According to r2SCAN, Hf6Ga2C (P4/mmm) (using the Ti6Ga2C cell parameters) has an incompressibility of 262 GPa.